First-principles data

rhodium in Fm-3m, (211) cleavage, cut between atomic planes 0.78 Å apart / r2SCAN / areal density of broken bonds: 56.5 per nm² / longitudinal elastic constant normal to the plane: 521 GPa
SiO2(101) (α-cristobalite, 4.9 single silanols/nm²), band of the Si-O stretch of OH bonded to Hf and Si (mixed with the torsion of OH bonded to Si; 2 modes per cell) at the reacting site before the step Hf-O-H* + Hf(NMe2)4 → Hf-O-Hf(NMe2)3* + HNMe2 (earlier: HfCl4 binds at O-H and loses Cl as HCl, then H2O replaces the grafted group's Cl with OH, releasing HCl (three times)), 1.6 nm² cell / r2SCAN+rVV10 (remark: such values missed their lab check in r2SCAN+rVV10) / lowest harmonic frequency in the band: 839 1/cm / harmonic wave number of the uppermost mode in the band: 857 1/cm / harmonic vibrational frequency for an electric field normal to the surface: 856 1/cm / harmonic vibrational wavenumber for polarisation in the surface plane: 842 1/cm